First-principles data

Y₁₂Ag₅In in Immm | r2SCAN | average formation energy E_f for a vacancy set 1.35 eV